Computed values

| crystal | case | theory | remark | result |
|---|---|---|---|---|
| SnO2 (P42/mnm) doped on the Sn site at an atomic ratio W/(W+Sn) of 6.25% (1.7×10²¹ cm⁻³) | periodically doped with neutral impurities, r2SCAN cell parameters from before doping, excluding SOC | LAK on r2SCAN geometries | not checked against measurements; dopant states pin the Fermi level, so the carrier count is an estimate | electron–dopant scattering potential (rms matrix element × cell volume) for states 0.82 Å⁻¹ apart and 1.90 eV from the band edge 62 eV Å³ |
| InAs (F-43m) with 6.25% of the As atoms replaced by S (1.1×10²¹ cm⁻³) | non-SOC calculation, ordered array of charge-neutral dopants, undoped r2SCAN+rVV10 cell parameters | TASK on r2SCAN geometries | not checked against measurements | electron–dopant scattering potential (rms matrix element × cell volume) for states 1.03 Å⁻¹ apart and 1.19 eV from the band edge 46 eV Å³ |
| H-substituted R3m InGaZnO4 (O-site fraction 1.56%, dopant density 7.7×10²⁰ cm⁻³) | crystal with Ga and Zn in separate layers, periodic array of neutral dopants, site beside 1 Ga and 3 Zn, at the undoped r2SCAN lattice, no spin-orbit coupling | r2SCAN meta-GGA | not checked against measurements | electron–dopant scattering potential (rms matrix element × cell volume) for states 0.60 Å⁻¹ apart and 1.09 eV from the band edge 120 eV Å³ |
| SnO2 (P42/mnm) with Ti on 2.08% of the Sn sites (5.7×10²⁰ cm⁻³) | periodic array of neutral dopants, at the undoped r2SCAN lattice, no spin-orbit coupling | LAK on r2SCAN geometries | not checked against measurements | electron–dopant scattering potential (rms matrix element × cell volume) for states 0.57 Å⁻¹ apart and 1.07 eV from the band edge 68 eV Å³ |
| β-Ga2O3 (C2/m) with Sn on 1.67% of the Ga sites (6.3×10²⁰ cm⁻³) | periodic array of neutral dopants, site beside 6 O, at the undoped r2SCAN lattice, site symmetry m, no spin-orbit coupling | TASK on r2SCAN geometries | not checked against measurements | electron–dopant scattering potential (rms matrix element × cell volume) for states 0.56 Å⁻¹ apart and 0.92 eV from the band edge 130 eV Å³ |
| 4H-SiC (P63mc) with Sn on 2.08% of the C sites (1.0×10²¹ cm⁻³) | periodic array of neutral dopants, site beside 4 Si (hexagonal), at the undoped r2SCAN lattice, site symmetry 3m, no spin-orbit coupling | LAK on r2SCAN geometries | not checked against measurements; another form is close in energy, and other methods may prefer it | electron–dopant scattering potential (rms matrix element × cell volume) for states 1.18 Å⁻¹ apart and 0.00 eV from the band edge 70 eV Å³ |
| silicon (space group Fd-3m) with a substitutional arsenic concentration of 1.5×10²¹ atoms/cm³ (3.12 at.%) | periodically doped with neutral impurities, r2SCAN cell parameters from before doping, excluding SOC | LAK on r2SCAN geometries | not checked against measurements | electron–dopant scattering potential (rms matrix element × cell volume) for states 1.15 Å⁻¹ apart and 0.13 eV from the band edge 37 eV Å³ |
| ZnO (P63mc) with F on 6.25% of the O sites (2.6×10²¹ cm⁻³) | periodic array of neutral dopants, at the undoped r2SCAN lattice, no spin-orbit coupling | TASK on r2SCAN geometries | not checked against measurements | electron–dopant scattering potential (rms matrix element × cell volume) for states 0.60 Å⁻¹ apart and 1.05 eV from the band edge 40 eV Å³ |
| C-doped Ge (Fd-3m, 6.8×10²⁰ cm⁻³, 1.56 at.% substitutional C) | periodically doped with neutral impurities, r2SCAN cell parameters from before doping, excluding SOC, CB edge read at the L point | LAK on r2SCAN geometries | not checked against measurements | electron–dopant scattering potential (rms matrix element × cell volume) for states 0.96 Å⁻¹ apart and 0.02 eV from the band edge 230 eV Å³ |
| SiGe (F-43m) with Sb on 0.926% of the Si sites (2.2×10²⁰ cm⁻³) | ordered alloy, periodic array of neutral dopants, at the undoped r2SCAN lattice, no spin-orbit coupling | LAK on r2SCAN geometries | not checked against measurements | electron–dopant scattering potential (rms matrix element × cell volume) for states 0.38 Å⁻¹ apart and 0.00 eV from the band edge 15 eV Å³ |
| 4H-SiC (P63mc) with N on 2.78% of the C sites (1.3×10²¹ cm⁻³) | periodic array of neutral dopants, site beside 4 Si (hexagonal), at the undoped r2SCAN lattice, site symmetry 3m, no spin-orbit coupling | TASK on r2SCAN geometries | not checked against measurements; another form is close in energy, and other methods may prefer it | electron–dopant scattering potential (rms matrix element × cell volume) for states 0.79 Å⁻¹ apart and 0.40 eV from the band edge 20 eV Å³ |
| InP (F-43m) with Te on 3.7% of the P sites (7.3×10²⁰ cm⁻³) | periodic array of neutral dopants, at the undoped r2SCAN+rVV10 lattice, no spin-orbit coupling | LAK on r2SCAN geometries | not checked against measurements | electron–dopant scattering potential (rms matrix element × cell volume) for states 0.62 Å⁻¹ apart and 0.83 eV from the band edge 32 eV Å³ |
| Sn-doped GaN (P63mc, 6.25% of Ga sites substituted, 2.7×10²¹ cm⁻³) | periodically doped with neutral impurities, r2SCAN cell parameters from before doping, excluding SOC | r2SCAN meta-GGA | not checked against measurements | electron–dopant scattering potential (rms matrix element × cell volume) for states 0.61 Å⁻¹ apart and 1.21 eV from the band edge 100 eV Å³ |
| R3m InGaZnO4 with 25% of the Ga atoms replaced by Y (3.1×10²¹ cm⁻³) | Ga and Zn ordered into separate layers, periodic impurities in the neutral charge state, lattice vectors from r2SCAN before doping, SOC off | r2SCAN meta-GGA | not checked against measurements | electron–dopant scattering potential (rms matrix element × cell volume) for states 1.12 Å⁻¹ apart and 2.69 eV from the band edge 80 eV Å³ |
| R3m InGaZnO4 with 25% of the Zn atoms replaced by Mg (3.1×10²¹ cm⁻³) | Ga and Zn ordered into separate layers, periodic impurities in the neutral charge state, lattice vectors from r2SCAN before doping, SOC off | r2SCAN meta-GGA | not checked against measurements | electron–dopant scattering potential (rms matrix element × cell volume) for states 1.12 Å⁻¹ apart and 2.69 eV from the band edge 10 eV Å³ |
| SiGe (F-43m) with N on 3.7% of the Si sites (8.7×10²⁰ cm⁻³) | ordered alloy, periodic array of neutral dopants, at the undoped r2SCAN lattice, no spin-orbit coupling | HSE06 on r2SCAN geometries | not checked against measurements | electron–dopant scattering potential (rms matrix element × cell volume) for states 1.07 Å⁻¹ apart and 0.12 eV from the band edge 25 eV Å³ |
| SiGe (F-43m) with Bi replacing 1.56% of the Ge atoms (3.7×10²⁰ cm⁻³) | ordered alloy, neutral dopants in a periodic supercell, undoped r2SCAN lattice parameters, without SOC | TASK on r2SCAN geometries | not checked against measurements | electron–dopant scattering potential (rms matrix element × cell volume) for states 0.57 Å⁻¹ apart and 0.04 eV from the band edge 48 eV Å³ |
| Si3Ge:P (host space group P-4m2, [P] = 7.5×10²⁰ cm⁻³, 2.08% of Si sites) | ordered alloy, periodic array of neutral dopants, site beside 4 Si, at the undoped r2SCAN lattice, site symmetry -42m, no spin-orbit coupling | HSE06 on r2SCAN geometries | not checked against measurements; another form is close in energy, and other methods may prefer it | electron–dopant scattering potential (rms matrix element × cell volume) for states 0.57 Å⁻¹ apart and 0.21 eV from the band edge 21 eV Å³ |
| InAs (F-43m) with Te on 3.7% of the As sites (6.6×10²⁰ cm⁻³) | periodic array of neutral dopants, at the undoped r2SCAN+rVV10 lattice, no spin-orbit coupling | HSE06 on r2SCAN geometries | not checked against measurements | electron–dopant scattering potential (rms matrix element × cell volume) for states 0.60 Å⁻¹ apart and 1.21 eV from the band edge 25 eV Å³ |
| I-doped ZnO (P63mc, 6.25% of O sites substituted, 2.6×10²¹ cm⁻³) | periodically doped with neutral impurities, r2SCAN cell parameters from before doping, excluding SOC | TASK on r2SCAN geometries | not checked against measurements | electron–dopant scattering potential (rms matrix element × cell volume) for states 0.60 Å⁻¹ apart and 1.05 eV from the band edge 140 eV Å³ |
| In2O3 (Ia-3) with Ga on 3.12% of the In sites (9.5×10²⁰ cm⁻³) | periodic array of neutral dopants, site beside 6 O, at the undoped r2SCAN lattice, site symmetry -3, no spin-orbit coupling | HSE06 on r2SCAN geometries | not checked against measurements; another form is close in energy, and other methods may prefer it | electron–dopant scattering potential (rms matrix element × cell volume) for states 0.62 Å⁻¹ apart and 1.21 eV from the band edge 3 eV Å³ |
| Si3Ge:Sb (P-4m2, 12.5% of Ge sites, [Sb] = 1.5×10²¹ cm⁻³) | ordered alloy, neutral dopants in a periodic supercell, undoped r2SCAN lattice parameters, without SOC | LAK on r2SCAN geometries | not checked against measurements | electron–dopant scattering potential (rms matrix element × cell volume) for states 1.14 Å⁻¹ apart and 0.20 eV from the band edge 55 eV Å³ |
| InAs (F-43m) with Sn on 6.25% of the In sites (1.1×10²¹ cm⁻³) | periodic array of neutral dopants, at the undoped r2SCAN+rVV10 lattice, no spin-orbit coupling | r2SCAN meta-GGA | not checked against measurements | electron–dopant scattering potential (rms matrix element × cell volume) for states 1.03 Å⁻¹ apart and 1.19 eV from the band edge 82 eV Å³ |
| N-doped 4H-SiC (P6₃mc, 0.781% of C sites substituted, 3.8×10²⁰ cm⁻³) | neutral dopant in a periodic supercell, hexagonal site with 4 Si neighbors, undoped r2SCAN lattice parameters, 3m site symmetry, without SOC | TASK on r2SCAN geometries | not checked against measurements; another form is close in energy, and other methods may prefer it | electron–dopant scattering potential (rms matrix element × cell volume) for states 1.18 Å⁻¹ apart and 0.00 eV from the band edge 37 eV Å³ |